We ran vdW-DF-C09 on trigonal PdCuCoSn in #156 and found that its mean atomic volume is 15.9 Å3/atom.
We ran DFT (LDA) on orthorhombic PbZrO3 in #38 and found that its theoretical E_g is 2.59 eV.
We ran DFT-PBE on orthorhombic InAg3O2 in #51 (remark: doubtful: the average over energy may be far from the value at the Fermi level itself, and can even change the other way) and found that its electronic DOS in a window of about ±0.4 eV centered on the Fermi energy is 0.169 states/eV per atom.
We ran DFT-r2SCAN on sinoite (Si2N2O) (remark: doubtful: it includes the strain energy of another functional's geometry) and found that its ΔE_f is -1.76 eV/atom. As measured, Si2N2O (Cmc21) has a formation enthalpy of -887.5 kJ/mol (sinoite, 298.15 K).